With vdW-DF-cx, we obtain for the Mn(Pt) defect in pyrite-type PtN2 (1 of 16 replaced) a total magnetization of the cell of 3 μ_B and a maximum spin magnetic moment on a single atom of 2.945 μ_B. With DFT-r2SCAN, we obtain for the Ru(Ge) defect in L12 Fe3Ge (1 of 8 replaced) (remark: doubtful: the k-mesh, or the interpolation on it, may be too coarse) a total magnetization of the cell of 62.72 μ_B. Calculations on the Gd(Ra) defect in NbVRa2O6 (space group I4/mmm) (1 of 6 replaced) with HISS (remark: not the ground state) yield a total magnetization of the cell of 13.54 μ_B and a maximum spin magnetic moment on a single atom of 6.999 μ_B. Calculations on the V(Al)^{0} defect (site 1 of 2) in Al2GaInN4 (space group P-42c) (32-atom host supercell) with HLE17 yield a total magnetization of the cell of 2.994 μ_B and a maximum spin magnetic moment on a single atom of 0.552 μ_B. Calculations on the Sc(K)^{0} defect (site 1 of 2) in ScK3Cl6 (space group R-3) (30-atom host supercell) with DFT-r2SCAN yield a total magnetization of the cell of 2 μ_B and a maximum spin magnetic moment on a single atom of 0.595 μ_B. Calculations on the V(Fe)^{0} defect in Ti2FeO5 (space group Cmcm) (48-atom host supercell) with LDA+U yield a total magnetization of the cell of 22 μ_B and a maximum spin magnetic moment on a single atom of 3.954 μ_B. With DFT-PBEsol, we obtain for the S(Cd)^{0} defect (next to 1 S and 3 Se) in ZnCd5S2Se4 (space group P31m) (36-atom host supercell) a total magnetization of the cell of 1.998 μ_B and a maximum spin magnetic moment on a single atom of 0.539 μ_B. Calculations on a Zn dopant on a B site in AlBNP (space group P3m1, no. 156) (1 in 9) with DFT-HSE06 (remark: doubtful) yield a total magnetization of the cell of 0.000 μ_B and a maximum spin magnetic moment on a single atom of 0.000 μ_B. With DFT-PBEsol, we obtain for F substituting for O (next to 1 Pt and 2 Sn) in SnPtO4 (space group I41md) (1 in 16) (remark: doubtful: two programs disagree under PBEsol) a total magnetization of the cell of 1 μ_B and a maximum spin magnetic moment on a single atom of 0.453 μ_B. Calculations on Ta substituting for Ti in Hf2TiSiC4 (space group P3m1) (1 in 4) with DFT (LDA) (remark: doubtful) yield a total magnetization of the cell of 0.004 μ_B and a maximum spin magnetic moment on a single atom of 0.000 μ_B. With DFT-PBEsol, we obtain for hexagonal Gd2O3 a total magnetization of the cell of 84 μ_B and a maximum spin magnetic moment on a single atom of 6.839 μ_B. Calculations on the Pd(Zn) defect in Zn2SiO4-II (1 of 12 replaced) with WC yield a total magnetization of the cell of 2 μ_B and a maximum spin magnetic moment on a single atom of 1.282 μ_B. With DFT-r2SCAN, we obtain for the Cl(Se) defect (next to 1 Cr, 3 Na and 2 Sc) in CrScNa2Se4 (space group P2/m) (1 of 16 replaced) a total magnetization of the cell of 13 μ_B and a maximum spin magnetic moment on a single atom of 3.637 μ_B. With r2SCAN+rVV10, we obtain for the Sn(V) defect in VSe (space group Cmcm) (1 of 16 replaced) a total magnetization of the cell of 3 μ_B and a maximum spin magnetic moment on a single atom of 2.571 μ_B. With DFT-r2SCAN, we obtain for the Pd(B) defect in cubic BAs (1 of 27 replaced) (remark: doubtful) a total magnetization of the cell of 0.184 μ_B and a maximum spin magnetic moment on a single atom of 0.032 μ_B. Calculations on the Sn(Bi) defect (site 1 of 3) in Bi4Se3O4 (space group Amm2) (Sn doping level: 8.33%) with DFT-HSE06 (remark: doubtful) yield a total magnetization of the cell of 0.000 μ_B and a maximum spin magnetic moment on a single atom of 0.000 μ_B.